(101) surface of α-cristobalite SiO2 with 4.9 Q³ silanols/nm², band of the O-H stretch of hydrogen-bonded OH bonded to Si (the higher in wavenumber of 2 such; one mode per cell) at the reacting site after the step O-H* + SiMe3(NEt2) → O-SiMe2(NEt2)* + CH4, 1.6 nm² supercell by r2SCAN+rVV10 (remark: such values missed their lab check in r2SCAN+rVV10; the product may have lower forms; rough for a hydrogen-bonded group) → anharmonic wavenumber (Morse estimate) 3342 cm-1